{"compound": "a-B2O3–SiO2–CaO–Al2O3 (20.9 mol% B2O3, 39.2 mol% SiO2, 34.2 mol% CaO, 5.7 mol% Al2O3)", "method": "r2SCAN+rVV10", "remark": "a learned potential made the glass", "mean bond length ⟨d⟩ [Å]": 1.877, "energy of formation ΔEf [eV atom⁻¹]": -2.985}